Calculated properties

According to HSE06 hybrid DFT, Ta(Al) in wurtzite aluminum nitride (space group P6₃mc, #186) (charge 0, spin 1, about C3v symmetry, nucleus: N with 3 Al at 1.87 to 1.88 Å and 1 Ta at 2.21 Å, 2.21 Å from the atom with the most spin) has a p-orbital spin population in the atom's PAW sphere of 0.007 electrons.

At the r2SCAN+rVV10 level, Mn(Mg) in ordered Mg₀.₅Zn₀.₅Se (space group P4̄m2, #115) (an ordered alloy) shows a number of unpaired electrons in the +1 charge state of 4, a number of unpaired electrons in the 0 charge state of 5, an on-site magnetic moment of Mn in the +1 charge state, integrated over the PAW sphere of 4.08 Bohr magnetons and an on-site magnetic moment of Mn in the 0 charge state, integrated over the PAW sphere of 4.39 Bohr magnetons.